When Pt(MeCp)Me3 adsorbed on hydroxylated monoclinic ZrO2(-111), with 4.5 bridging OH per nm² (associative (non-dissociative) adsorption at 0.75 nm⁻²) is calculated with r2SCAN+rVV10, the shortest bond from adsorbate C to surface Zr is 2.87 Å, the largest change in Pt-C bond length on adsorption is 0.020 Å and the largest change in C-C bond length on adsorption is 0.016 Å.